Calculated properties

We ran DFT (r2SCAN) on BaYGa$_2$ (P4/mmm) and found that its reflectivity at 450 nm is 54 %, its reflectivity at 550 nm is 60 %, its reflectivity at 633 nm is 59 % and its reflectivity at 650 nm is 58 %. We ran DFT (r2SCAN) on Zr$_2$AgIn (I4/mmm) and found that its reflectivity at 450 nm is 48 %, its reflectivity at 550 nm is 45 %, its reflectivity at 633 nm is 46 % and its reflectivity at 650 nm is 47 %. When ZrPdAuGa (F$\bar{4}$3m) is calculated with DFT (r2SCAN), the reflectivity at 450 nm is 40 %, the reflectivity at 550 nm is 47 %, the reflectivity at 633 nm is 56 % and the reflectivity at 650 nm is 57 %. When Ti$_5$SbP$_2$ (I4/mcm) is calculated with DFT (r2SCAN), the reflectivity at 450 nm is 42 %, the reflectivity at 550 nm is 49 %, the reflectivity at 633 nm is 54 % and the reflectivity at 650 nm is 54 %. When CaPd$_2$Zn$_3$ (Cmcm) is calculated with DFT (r2SCAN), the reflectivity at 450 nm is 56 %, the reflectivity at 550 nm is 61 %, the reflectivity at 633 nm is 64 % and the reflectivity at 650 nm is 65 %. We ran DFT (r2SCAN) on YPt$_4$Ga$_2$Al (R$\bar{3}$m) and found that its reflectivity at 450 nm is 52 %, its reflectivity at 550 nm is 65 %, its reflectivity at 633 nm is 67 % and its reflectivity at 650 nm is 67 %. We ran DFT (r2SCAN) on Y$_2$Pt$_4$GaGe$_3$ (P$\bar{4}$m2) and found that its reflectivity at 450 nm is 41 %, its reflectivity at 550 nm is 44 %, its reflectivity at 633 nm is 53 % and its reflectivity at 650 nm is 54 %. When PtAuSb (C2/m) is calculated with DFT (r2SCAN), the reflectivity at 450 nm is 60 %, the reflectivity at 550 nm is 66 %, the reflectivity at 633 nm is 68 % and the reflectivity at 650 nm is 68 %.